orthorhombic GeSSnTe in Amm2, orthorhombic by rev-vdW-DF2 -> enthalpy of formation -0.31 eV/atom
SSeZr, sheet, biaxially strained in plane by +1% by DFT-LDA -> hole effective mass (harmonic mean over directions) 0.187 m₀, E_strained − E_unstrained 2.272 meV per atom, avg. in-plane σ_2D (tension > 0) 0.914 N/m
L12 Pd3Au in Pm-3m by DFT (PBE) (remark: without LO-TO splitting) -> highest phonon wavenumber at q = 0 (without LO–TO splitting) 192 cm-1
rhombohedral CPbSeTi in R3m, rhombohedral, +1.5% biaxial strain parallel to (0001) by rev-vdW-DF2 -> ε_⊥ (normal to the (0001) plane) -1.078 %